Computed values

| Crystal | Space group | Case | Functional | Remark | ¹¹⁵In isotropic hyperfine constant [MHz] | Axial hyperfine parameter b for indium-115 (with A∥ = a + 2b) [MHz] |
|---|---|---|---|---|---|---|
| bixbyite In2O3 | Ia-3 | N on O's site next to interstitial H, charge +1, spin 1/2, about C1 symmetry, nucleus: In with 5 O at 2.15 to 2.23 Å and 1 N at 2.19 Å, 2.19 Å from the atom with the most spin | HSE06 | this charge is never the stable one; the isotropic part lacks core polarization | -164 | -0.92 |
| InGaZnO4 (indium gallium zinc oxide) | P2/m | Li–N complex (Li_Zn–N_O), Ga and Zn ordered in rows, charge -1, spin 1/2, on the O site with 2 Ga and 2 Zn at a mean 2.03 Å, about Cs symmetry, nucleus: In with 6 O at 2.15 to 2.22 Å, 3.14 Å from the atom with the most spin | HSE06 | the isotropic part lacks core polarization | -35.0 | -0.29 |
| zinc-blende InP | F-43m | interstitial P, charge +2, spin 1/2, about C3v symmetry, nucleus: In with 4 P at 2.54 to 2.63 Å, 3.42 Å from the atom with the most spin, mean of 3 alike | PBEsol on HSE06 geometries | this charge is never the stable one; the isotropic part lacks core polarization | 117 | 7.35 |